Calculated properties

According to DFT-PBEsol, a (001) slab of ZrCoSi [Pnma] (7.0 Å film) has an average DOS within approximately ±0.2 eV of the Fermi level of 0.988 states/eV per atom.
According to DFT-r2SCAN, a (100) slab of tricobalt boride [Pnma] (7.6 Å film) has an average DOS within approximately ±0.2 eV of the Fermi level of 0.740 states/eV per atom, a degree of spin polarisation around EF of -51.46 % and a maximum local spin moment of 1.898 μ_B.
At the DFT (LDA) level, a slab model of the (100) surface of ordered W0.5Mo0.5 (about 8 Å thick, with Nb for the outermost Mo) shows an average DOS within approximately ±0.2 eV of the Fermi level of 0.932 states/eV per atom.
At the DFT-PBEsol level, a (101) slab of HfZr4Zn [P4/mmm] (12.2 Å film) shows an average DOS within approximately ±0.2 eV of the Fermi level of 1.324 states/eV per atom.
At the DFT-r2SCAN level, a (110) slab of NbVMo3 [Cmcm] (8.5 Å film) shows an average DOS within approximately ±0.2 eV of the Fermi level of 0.730 states/eV per atom.
According to DFT (LDA), the (10-10) surface of AuBi2Sb [R-3m] (6.2 Å film) has an average DOS within approximately ±0.2 eV of the Fermi level of 0.368 states/eV per atom.
According to WC, a (010) slab of Mg2ZnSi [Amm2] (11.7 Å film) has an average DOS within approximately ±0.2 eV of the Fermi level of 0.337 states/eV per atom.
According to DFT (LDA), a (010) slab of Au8CuGe2 [C2/m] (16.0 Å film) has an average DOS within approximately ±0.2 eV of the Fermi level of 0.276 states/eV per atom.
According to DFT-PBEsol, a slab model of the (110) surface of LiNi2Si (about 10 Å thick, with Cd for the outermost Li) has an average DOS within approximately ±0.2 eV of the Fermi level of 0.578 states/eV per atom.
According to DFT-r2SCAN, a slab model of the (110) surface of Sr5MgIn4 (about 9 Å thick) has an average DOS within approximately ±0.2 eV of the Fermi level of 0.773 states/eV per atom.
At the rMS-RPBEl level, a (001) film of LaAlGe2 (about 7 Å thick (on the ordered crystal's own axes)) shows an average DOS within approximately ±0.2 eV of the Fermi level of 0.337 states/eV per atom.
At the mBEEF level, a slab model of the (001) surface of NiCu (about 12 Å thick, with Mn for the outermost Cu) shows an average DOS within approximately ±0.2 eV of the Fermi level of 0.683 states/eV per atom, a degree of spin polarisation around EF of -49.76 % and a maximum local spin moment of 4.097 μ_B.
At the DFT-PBEsol level, a (001) slab of PdAu3In2 [C2/m] (8.9 Å film) (remark: doubtful) shows an average DOS within approximately ±0.2 eV of the Fermi level of 0.346 states/eV per atom.
According to DFT (LDA), the (001) surface of CoCrP2 [P21/m] (11.6 Å film) has an average DOS within approximately ±0.2 eV of the Fermi level of 0.849 states/eV per atom.
According to DFT-PBEsol, the (100) surface of SmOBr [P4/nmm] (3.9 Å film) has an average DOS within approximately ±0.2 eV of the Fermi level of 2.246 states/eV per atom, a degree of spin polarisation around EF of 100 % and a maximum local spin moment of 4.970 μ_B.
According to SOGGA, a (101) slab of CuAl2Se4 [I-42m] (9.5 Å film) has an average DOS within approximately ±0.2 eV of the Fermi level of 0.643 states/eV per atom.